According to r²SCAN, tetragonal Ti4O5 [I4/m] ((001) plane strained biaxially by +2%) (remark: doubtful) has an energy relative to the unstrained cell of 11.25 meV/atom. According to vdW-DF-cx, Sc3Ir2Ag3 [P-62m] has a density of states within about 0.2 eV of the Fermi level of 0.467 states/eV per atom. At the r2SCAN+rVV10 level, TiV5Cr2 [I4/mmm] (remark: doubtful: a missing or small moment may come from starting with too little spin, or none) shows a volume of 13.0 Å³ per atom. According to HSE, hexagonal TaSnSe2 [P63/mmc] has a density of states within about 0.2 eV of the Fermi level of 0.315 states/eV per atom, a shear modulus (Hill average) of 28.38 GPa, a Young's modulus (Hill average) of 74.70 GPa, an elastic constant C11 of 141.6 GPa, an elastic constant C12 of 42.24 GPa and an elastic constant C13 of 18.67 GPa. At the r²SCAN level, BiTiF6 [R-3] (-0.75% uniaxial strain along [0001]) shows a mean transverse strain of 0.527 %. According to LDA, cubic RhCu7 [Fm-3m] ((001) plane strained biaxially by -1%) has a density of states within about 0.2 eV of the Fermi level of 0.443 states/eV per atom, an energy relative to the unstrained cell of 1.213 meV/atom and a mean in-plane stress, positive in tension of -1.835 GPa. According to HSE, LiIn7 [Fm-3m] has a calculated band gap of 0.00 eV. At the GGA-PBEsol level, orthorhombic KAlSeTe [P2221] shows a calculated band gap of 2.02 eV.